DFT results

[RPBE//rev-vdW-DF2] splitting of chemisorbed CH3CH2CH2CH2 into adsorbed CH3CH2CH2CH and a hydrogen adatom on Al-terminated RuAl(100) (remark: not checked against measurements): ΔE_rxn (species adsorbed separately) = 0.75 eV
[harmonic transition-state theory on RPBE//rev-vdW-DF2] Al(CH3)3F(ads) → Al(CH3)2F(ads) + CH3(ads) on Mo(321) (remark: a bond is so stretched that an adsorbate may be little more than its pieces; the barrier may be far too high, as the path may not begin at the reactant's lowest pose; the path may not begin at the reactant's pose): log10 of the rate constant of the forward reaction in s⁻¹ at 200 °C = 11.1, log10 of the rate constant of the forward reaction in s⁻¹ at 300 °C = 11.5, log10 of the rate constant of the forward reaction in s⁻¹ at 400 °C = 11.8
[optB86b-vdW on r2SCAN geometries] hafnium(III) nitride (Fm-3m, cubic), Zn atom occupying a N lattice site (Zn_N) (remark: not checked against measurements): defect formation energy of dissolved Zn, chemical potentials set by bulk Zn and N2 = 6.88 eV
[harmonic transition-state theory on rev-vdW-DF2] surface reaction H2O_ads + F_ads → HF_ads + OH_ads on Si-terminated tetragonal WSi2(112) (remark: this method missed its lab check on barriers; the surface itself rearranges): common logarithm of the rate constant of the forward reaction in s⁻¹ per site, at 200 °C and unit coverages = 6.3, common logarithm of the rate constant of the forward reaction in s⁻¹ per site, at 300 °C and unit coverages = 7.2, common logarithm of the rate constant of the forward reaction in s⁻¹ per site, at 400 °C and unit coverages = 7.8, log10(k_rev/s⁻¹) at 300 °C, per site at unit coverages = 10.9
[rev-vdW-DF2//r2SCAN+rVV10] methylated amorphous SiO2 (a model of SiOCH), with 2.8 Si-CH3 and 1.4 OH per nm², reaction [C2H3O2]* + MoCl5 → Cl* + [C2H3O2]MoCl4 at a full inhibitor layer of acetic acid (bound by AcOH + OH* → C2H3O2* + H2O; 0.7 per nm²), 1.45 nm² cell (remark: not checked against measurements; one patch of a glass that a learned potential made; the slab may have a lower form): ΔE, separated reactants → adsorbed products = -0.13 eV, ΔEr for non-interacting reactants going to non-interacting products = -0.13 eV
[DFT (r2SCAN)] amorphous In-Ga-Zn oxide (In:Ga:Zn = 4:1:1), O atom (bonded to 1 In, 1 Ga and 2 Zn; 2.50 Å from the defect) at interstitial H (charge +1; as a hydroxyl; nearest metals Ga at 2.5 Å, In at 2.5 Å, In at 2.5 Å, Zn at 2.7 Å and In at 3.3 Å) (remark: such values missed their lab check; a learned potential made the glass; the sign means little, as η is near 1): nuclear quadrupole coupling constant C_Q of ¹⁷O = 3.07 MHz, quadrupolar asymmetry = 0.95
[HSE06 on r2SCAN geometries] amorphous InGaZnO4 of low density (5.53 g/cm³), O atom (bonded to 2 In and 1 Ga; 3.28 Å from the defect) at an O vacancy (charge 0; the missing O was bonded to 1 In, 1 Ga and 1 Zn; nearest metals Ga at 1.5 Å, Zn at 1.7 Å, In at 2.1 Å, Ga at 2.8 Å and Ga at 3.3 Å) (remark: such values missed their lab check; a learned potential made the glass): nuclear quadrupole coupling constant C_Q of ¹⁷O = 4.83 MHz
[DFT (r2SCAN)] amorphous In-Ga-Zn oxide (In:Ga:Zn = 2:2:1), O atom (bonded to 2 In, 1 Ga and 1 Zn at 1.88 to 2.26 Å), defect-free, quenched sample 2 (remark: such values missed their lab check; a learned potential made the glass): nuclear quadrupole coupling constant C_Q of ¹⁷O = -2.21 MHz, quadrupolar asymmetry = 0.35
[r2SCAN ΔSCF on r2SCAN+rVV10 geometries] adsorbate-free Co (0001) facet, C atom (in C5MoO5; bonded to O and Mo, and to Co of the surface) of reacted Mo(CO)6 (split into C5MoO5 (on Co) and CO (on Co)), adsorbed at an areal density of 1.19/nm² (remark: its lab check passed, but had no case like this; other products may be lower): C 1s core-level binding energy (CLBE, Fermi-level reference, aligned to one measured peak) = 285.62 eV
[hybrid DFT (HSE06)] gallium mononitride, vacant N site (Va_N), energetically preferred configuration in each charge state (remark: not checked against measurements): defect relaxation volume in charge state +1 at EF = E_VBM = -0.8 Å^3, charge-state +1 relaxation volume, Fermi level pinned to the conduction band edge = 5.3 Å^3, gradient of formation energy against tensile biaxial strain, (001) plane, charge +1, p-type limit (EF at VBM) = -4 meV/%, strain derivative of the defect formation energy under uniaxial tension along [100], charge state +1, Fermi level at the VBM = -1 meV/%
[DFT-LDA] polar orthorhombic (Pca21) HfO2 with Si on 6.25% of the cation sites, stress-free, one quasi-random Hf30Si2O64 cell, lowest unconstrained path found for polarization reversal in 32 formula units (remark: not checked against measurements; the path passes a structure below both polar states): energy barrier to polarisation reversal, ΔEb = 12.5 meV per formula unit
[DFT (r2SCAN)] titanium monoaluminide (P4/mmm, tetragonal), 4-atom cell indexing (remark: not checked against measurements): area-normalised bulk conductance in the ballistic limit ([001] direction, 300 K) = 0.711 ×10¹⁵ S/m²